single Ti atom on freestanding single-vacancy (SV) graphene, one C atom removed, adatom at its binding site
functional: r2SCAN+rVV10
QTAIM charge of Ti: 1.56 e
μ_Ti (Hirshfeld): 0.00 Bohr magnetons
net magnetic moment (spin): 0 Bohr magnetons
shortest Ti-C distance: 1.92 Å

reaction Ru(PhEt)(chd)* → Ru(cyclo[C(CHCH3)CHCHCHCHCH])(chd)* + H* on Ru(0001) precovered with 3.8 NH per nm², 1.59 nm² cell, PhEt: ethylbenzene, chd: 1,3-cyclohexadiene
functional: harmonic transition-state theory on optB88-vdW//rev-vdW-DF2
remark: the same calculation in rev-vdW-DF2 missed its lab check on clean surfaces' barriers; may be too fast, as any rise to the separated fragments isn't counted
log10 of the rate constant of the forward reaction in s⁻¹ at 200 °C: 8.7
log10 of the rate constant of the forward reaction in s⁻¹ at 300 °C: 9.4
log10 of the rate constant of the forward reaction in s⁻¹ at 400 °C: 9.9

wurtzite GaN with Ca on 12.5% of the cation sites and Ti on 12.5% of the cation sites, stress-free, one quasi-random Ga36Ca6Ti6N48 cell
functional: GGA-PBEsol
remark: not checked against measurements
vL along c at constant D: 7.12 km s⁻¹

GaN (P63mc), I1 stacking fault on (0001), under 3% tensile strain along the plane's normal, counting the work against that constant stress
functional: HSE06 on r2SCAN geometries
−eΔφ across the fault, going toward the cation face (φ = electrostatic potential): -0.073 eV